DFT results

crystal, symmetry, theory, result
ZrCu4Al, P6/mmm, r2SCAN, per-atom electron population of the occupied Zr(4d) states 3.2; DOS-weighted average of E − E_F over occupied Zr 4d states -2.25 eV; per-atom electron population of the occupied Cu(3d) states 9.7; DOS-weighted average of E − E_F over occupied Cu 3d states -3.28 eV; per-atom electron population of the occupied Al(3p) states 2.8; DOS-weighted average of E − E_F over occupied Al 3p states -3.43 eV
GeVO4, Cmmm, r2SCAN+U, per-atom electron population of the occupied O(2p) states 4.9; occupied O 2p band centre relative to the VBM -3.77 eV
Ti4Ta2Nb2Mo, P-1, r2SCAN, per-atom electron population of the occupied Mo(4d) states 5.5; DOS-weighted average of E − E_F over occupied Mo 4d states -1.84 eV
Sr2MgZn3Ga4, P-4m2, r2SCAN, per-atom electron population of the occupied Zn(3d) states 9.9; DOS-weighted average of E − E_F over occupied Zn 3d states -7.35 eV; per-atom electron population of the occupied Ga(4s) states 1.5; DOS-weighted average of E − E_F over occupied Ga 4s states -6.05 eV; per-atom electron population of the occupied Ga(4p) states 3.1; DOS-weighted average of E − E_F over occupied Ga 4p states -2.14 eV